At the HSE06 (partly with r2SCAN force constants) + T-matrix and Boltzmann transport level, Sb on Zn's site in ZnInGaO4 (R3m) (ordered model, charge +3, no free-carrier scattering, averaged over directions) (remark: the same calculation in r2SCAN missed its lab check on dopants that give free carriers; the defect's scattering is probably a little low; the real, disordered material conducts heat much less well) shows a lattice heat conductivity for 1 × 10¹⁷ defects per cubic centimetre at room temperature of 25.4 W/(m K), a lattice thermal conductivity at room temperature for a defect concentration of 1 × 10¹⁸ cm⁻³ of 25.2 W/(m K), a κph (T = 300 K, n_def = 1 × 10¹⁹ cm⁻³) of 24.0 W/(m K), a kph (300 K, defect conc. 1e20 cm⁻³) of 18.4 W/(m K) and a phonon heat conductivity for 1 × 10²¹ defects per cubic centimeter at room temperature of 9.74 W/(m K).
According to r2SCAN+rVV10, the band of the Ge-Cl stretch of Cl bonded to Ge (one mode per cell) at the reacting site before the step H* + Cl* → HCl(g) (at the two atoms of one dimer (Si-H and Ge-Cl)) on otherwise clean Si(001)-2×1 (2.4 nm² cell) has an average length of the bonds undergoing the stretching vibration of 2.188 angstrom and a Cartesian IFC between the bonded atoms in the bond direction of 11.4 eV/Å².
At the PBEsol + non-self-consistent spin-orbit coupling on rescaled r2SCAN geometries level, a free-standing [110] NW (diameter 0.98 nm) of AlIr (Pm-3m) (24 atoms per unit cell, composition Al12Ir12) shows a N(EF) of 0.551 states/(eV atom).
According to RPA@PBEsol//r2SCAN+rVV10, HfCl4 adsorbed on hydroxylated α-Al2O3(0001), with 15.3 bridging OH per nm² (coverage 0.73 per nm², intact) (remark: not checked against measurements) has a binding energy to the surface (negative if bound) of -2.29 eV.
According to ωB97X-D3(BJ), gaseous MoF4(OH) (name: tetrafluoro(hydroxo)molybdenum) has a zero-point energy EZP of 0.643 eV, a lowest harmonic wavenumber ν̃_min of 124 cm^-1 and a max. harmonic vib. freq. of 3764 cm^-1.
At the r2SCAN on r2SCAN+rVV10 geometries level, an isolated slab with 6 metal-atom layers built from bulk P42/nmc HfO2 in the (101) orientation (indexed on a 3.6 × 3.6 × 5.2 Å cell, bare, doped with 1 Ta for Hf and 1 N for O per 45 Å² cell, dopants in the outermost cation layer) (remark: the same calculation in r2SCAN+rVV10 missed its lab check; the doped film is only metastable; the doped film is only metastable with the dopants in the middle) shows a segregation energy from the film's middle (negative if favorable) of -0.396 eV per Ta.
According to PBEsol on HSE06 geometries, a defect pair of a F substitutional on O and an O vacancy in m-hafnium oxide (charge 0, spin 1/2, on the O site with 4 Hf at a mean 2.20 Å and the O site with 3 Hf at a mean 2.08 Å, about C1 symmetry, nucleus: Hf with 6 O at 2.08 to 2.23 Å, 3.28 Å from the atom with the most spin) has a spin density integrated over the atom's Voronoi cell of 0.150 electrons.
At the TASK on r2SCAN+rVV10 geometries level, a shorted AlN thin-film capacitor (wurtzite structure, (0001) orientation) with ZrB2(0001) electrodes terminated by boron (single-domain film of 8 cation layers, abrupt interfaces, AlB2-type ZrB2 coherently strained to the film) (remark: the same calculation in HSE06 missed its lab check) shows an electron barrier height for polarization directed away from the interface of 2.85 eV, an electron barrier height for polarization directed toward the interface of 4.40 eV, a Schottky barrier for holes ΦBp (P away from the contact) of 3.20 eV and a φBp at the interface where P points from the film into the electrode of 1.66 eV.